compound, symmetry, functional, min. Ta–1NN distance [Å], largest Ta–ligand distance in the first coordination shell [Å]
monoclinic Ta1 W1, P2/m, r2SCAN, 2.741, 3.332